First-principles data

r2SCAN predicts that the (100) La4Ag3Sn surface [I4/mmm] (13.5-Å-thick slab) has a mean distance to the nearest neighbour of 3.217 Å, a distance between the film's outermost nuclei of 11.23 Å and a shortest distance between two atoms of 3.136 Å. PBEsol predicts that a (001) film of zinc tungstate (thickness ≈ 8 Å, indexed as {101} in the underlying tetragonal cell, Se substituted for the outermost O) has a mean distance to the nearest neighbour of 2.001 Å, a height between the outermost atoms of 8.642 Å and a distance from a replaced site to the nearest atom of the rest of the film of 2.347 Å. r2SCAN gives the (101) Hf4CuZn surface [P4/mcc] (3.9-Å-thick slab) a mean distance to the nearest neighbour of 2.669 Å, a distance between the film's outermost nuclei of 2.488 Å and a shortest distance between two atoms of 2.512 Å. HSE06 predicts that the (100) Ba4Bi2S surface [C2/m] (12.3-Å-thick slab) has a mean distance to the nearest neighbour of 3.264 Å, a distance between the film's outermost nuclei of 10.81 Å and a shortest distance between two atoms of 3.074 Å. r2SCAN gives the (010) MgZr3Pt2PdAl2 surface [Amm2] (6.2-Å-thick slab) a mean distance to the nearest neighbour of 2.670 Å, a distance between the film's outermost nuclei of 4.745 Å and a shortest distance between two atoms of 2.590 Å. PBEsol gives a (001) film of HfCoAl2 (ca. 13 Å thick, in the ordered crystal's own setting, outermost Al sites occupied by Sn) a mean distance to the nearest neighbour of 2.494 Å, a height between the outermost atoms of 12.90 Å and a distance from a replaced site to the nearest atom of the rest of the film of 2.613 Å. r2SCAN predicts that the (100) ZrPd6Au2 surface [C2/m] (8.4-Å-thick slab) has a mean distance to the nearest neighbour of 2.727 Å, a distance between the film's outermost nuclei of 7.108 Å and a shortest distance between two atoms of 2.629 Å. r2SCAN predicts that the (10-11) surface of D024 ZrPd3 [P63/mmc] (9.7 Å film) has a mean distance to the nearest neighbour of 2.738 Å, a distance between the film's outermost nuclei of 8.508 Å and a shortest distance between two atoms of 2.690 Å. r2SCAN gives the (110) YbHg surface [Pm-3m] (15.6-Å-thick slab) a mean distance to the nearest neighbour of 3.177 Å, a distance between the film's outermost nuclei of 13.09 Å and a shortest distance between two atoms of 3.143 Å. r2SCAN gives the (010) MgCd2ZnO4 surface [C2/m] (7.9-Å-thick slab) a mean distance to the nearest neighbour of 2.104 Å, a distance between the film's outermost nuclei of 6.397 Å and a shortest distance between two atoms of 1.976 Å. HSE06+D3 predicts that a sheet of HgI2 [I41/amd] (2 layers) has a mean distance to the nearest neighbour of 2.813 Å, a height between the outermost atoms of 12.88 Å and a mean spacing of the layers of 6.294 Å. HSE06 predicts that the (001) surface of SnN2 [Pa-3] (5.1 Å film) has a mean distance to the nearest neighbour of 1.678 Å, a distance between the film's outermost nuclei of 3.473 Å and a shortest distance between two atoms of 1.462 Å. HSE06 predicts that the (001) K2VBr6 surface [C2/m] (11.8-Å-thick slab) has a mean distance to the nearest neighbour of 2.671 Å, a distance between the film's outermost nuclei of 9.528 Å and a shortest distance between two atoms of 2.389 Å. r2SCAN gives the (010) HfNiGe surface [Pnma] (3.8-Å-thick slab) a mean distance to the nearest neighbour of 2.474 Å, a distance between the film's outermost nuclei of 2.519 Å and a shortest distance between two atoms of 2.463 Å. r2SCAN gives the (100) CaAg4Zn2 surface [I4/mmm] (10.4-Å-thick slab) a mean distance to the nearest neighbour of 2.751 Å, a distance between the film's outermost nuclei of 9.604 Å and a shortest distance between two atoms of 2.617 Å. r2SCAN gives the (11-20) La2Pt2SbP surface [P3m1] (6.6-Å-thick slab) a mean distance to the nearest neighbour of 2.661 Å, a distance between the film's outermost nuclei of 5.190 Å and a shortest distance between two atoms of 2.366 Å. HSE06 gives the (001) In2S2Se surface [C2/c] (8.9-Å-thick slab) a mean distance to the nearest neighbour of 2.523 Å, a distance between the film's outermost nuclei of 6.431 Å and a shortest distance between two atoms of 2.471 Å. r2SCAN gives the (110) ZrCu2Zn surface [Fm-3m] (8.7-Å-thick slab) a mean distance to the nearest neighbour of 2.586 Å, a distance between the film's outermost nuclei of 6.844 Å and a shortest distance between two atoms of 2.529 Å. r2SCAN predicts that cadmium sulfide [P42/mnm] (remark: doubtful) has a mean distance to the nearest neighbour of 2.518 Å. r2SCAN predicts that the (100) surface of Ca4PdIn [C2/c] (8.5 Å film) has a mean distance to the nearest neighbour of 3.063 Å, a distance between the film's outermost nuclei of 7.252 Å and a shortest distance between two atoms of 2.855 Å. r2SCAN predicts that the (001) diyttrium carbide surface [Fd-3m] (5.1-Å-thick slab) has a mean distance to the nearest neighbour of 2.364 Å, a distance between the film's outermost nuclei of 2.597 Å and a shortest distance between two atoms of 2.339 Å. r2SCAN predicts that the (100) surface of SrPt2CuGa [I-4m2] (8.3 Å film) has a mean distance to the nearest neighbour of 2.610 Å, a distance between the film's outermost nuclei of 6.298 Å and a shortest distance between two atoms of 2.454 Å. HSE06+D3 gives a sheet of BSe [P-3m1] (3 layers) a mean distance to the nearest neighbour of 1.882 Å, a height between the outermost atoms of 18.22 Å and a mean spacing of the layers of 7.354 Å. PBEsol gives the (100) Sr2GdO4 surface [Pbam] (15.3-Å-thick slab) a mean distance to the nearest neighbour of 2.282 Å, a distance between the film's outermost nuclei of 14.43 Å and a shortest distance between two atoms of 2.105 Å.